Simulation summary

formula  case  method  remark  zero-point energy correction to the reaction energy (relative to the free gas and the empty glass) [eV]
Ta₂O₅ in the amorphous state  reaction Ta-O + HCl → Ta-Cl + H-O of one molecule with one Ta-O bond, at one 1.93 Å bond picked as typical, with the attacked Ta bonded to 5 O, and the leaving O to 2 Ta at an angle of 135° to the bond  r2SCAN+rVV10  a learned potential made the glass; other bonds change too; the molecule falls apart with no barrier; the attacked bond doesn't fully break  0.15